Computed values

DFT-HSE06 run on β-gallium(III) oxide, Br(O) defect, q = +2, S = 1/2, 3-fold coordinated O site with a mean Ga–O distance of 1.91 Å, approximate C1 symmetry (remark: this charge is never the stable one) finished: sum of Br atomic spin populations = 0.25 electrons, sum of Ga atomic spin populations = 0.00 electrons, sum of O atomic spin populations = 0.75 electrons